Within MS0, HfInSe2 (R3m) is found to have a DOS within ~0.2 eV of EF of 0.389 states/eV per atom and an average electron speed at the Fermi level of 5.291 10⁵ m/s.

The (110) surface of orthorhombic ZrNiB4 (Cmmm, #65) (11.2 Å thick) was studied in DFT-HSE06, where its DOS within ~0.2 eV of EF equals 0.232 states/eV per atom.

Within DFT-r2SCAN, the (101) surface of Hf5AlPb2 (I4/mcm) (12.3 Å film) is found to have a DOS within ~0.2 eV of EF of 0.849 states/eV per atom.

Within DFT-PBEsol, monoclinic Nb5V (C2/m, #12) is found to have a DOS within ~0.2 eV of EF of 1.573 states/eV per atom, a modulus of rigidity (Hill average) of 27.90 GPa, a modulus of elasticity (Hill average) of 79.62 GPa, a polycrystalline Poisson's ratio ν (Hill average) of 0.427, a polycrystalline longitudinal sound velocity of 5.077 km/s and a S-wave velocity of the polycrystalline material of 1.813 km/s.

Within DFT-PBEsol, the (110) surface of cubic MgAgBi (F-43m, #216) (21.1 Å thick) is found to have a DOS within ~0.2 eV of EF of 0.211 states/eV per atom.

Within HSEsol, the (10-10) surface of trigonal Sr2PtIn6 (P-3m1, #164) (11.4 Å thick) (remark: doubtful) is found to have a DOS within ~0.2 eV of EF of 0.386 states/eV per atom.

Within r2SCAN+SOC, BaAu2 (I41/amd) is found to have a DOS within ~0.2 eV of EF of 0.398 states/eV per atom.

The (101) surface of tetragonal PdAuAl4 (P4/mmm, #123) (10.3 Å thick) was studied in DFT-HSE06, where its DOS within ~0.2 eV of EF equals 0.311 states/eV per atom.

The (110) surface of SrCa2Au3 (P4/mmm) (12.9 Å film) was studied in DFT-r2SCAN, where its DOS within ~0.2 eV of EF equals 0.696 states/eV per atom.

Within DFT-r2SCAN, the (100) surface of Ni5Ga2Sb (I4/mmm) (9.3 Å film) (remark: doubtful: the average over energy may be far from the value at the Fermi level itself, and can even change the other way) is found to have a DOS within ~0.2 eV of EF of 0.600 states/eV per atom.

The (001) surface of monoclinic V2Pd5 (C2/c, #15) (3.5 Å thick) was studied in DFT-PBEsol, where its DOS within ~0.2 eV of EF equals 1.193 states/eV per atom, its spin polarization around the Fermi energy equals 35.18 % and its max. atomic spin moment ms equals 1.646 μ_B.

A (110) slab of IrRh4 (film thickness ~8 Å, {210}-oriented with respect to the parent cubic axes) was studied in PBEsol+SOC, where its DOS within ~0.2 eV of EF equals 1.428 states/eV per atom.

The (11-20) surface of trigonal LaAu2AgAl2 (P-3m1, #164) (11.0 Å thick) was studied in rev-vdW-DF2, where its DOS within ~0.2 eV of EF equals 0.513 states/eV per atom.

A (110) slab of YZr2Ga (~8 Å thick, indexed on the ordered crystal's axes, outermost Zr replaced by Hf) was studied in DFT-PBEsol, where its DOS within ~0.2 eV of EF equals 1.164 states/eV per atom.

Within vdW-DF-cx, the (101) surface of tetragonal Ti2WSi2 (P4/mbm, #127) (10.6 Å thick) is found to have a DOS within ~0.2 eV of EF of 0.555 states/eV per atom.

The (010) surface of orthorhombic Ru2CuAl3 (Cmmm, #65) (18.7 Å thick) was studied in DFT-r2SCAN, where its DOS within ~0.2 eV of EF equals 0.333 states/eV per atom.